Computed values

1. SiO2 (amorphous, dried, strained and exposed Si, free OH: 1.4/nm²), C atom (bonded to O and 2 C; one of 2 alike) of intact adsorbed acetylacetone (enol), coverage 0.69 per nm²: HSE06 ΔSCF on r2SCAN+rVV10 geometries (remark: not checked against measurements; one small patch, and a learned potential made the glass; the surface is metastable, as it has a lower form; at best metastable, as a reacted form is lower; less sure, as electrons probably drifted into a level that the hole pulls down) core-level C 1s binding-energy shift (relative to C bonded to O and 2 C in gaseous Hacac, C-O 1.25 Å, C-C 1.43 to 1.50 Å) 0.99 eV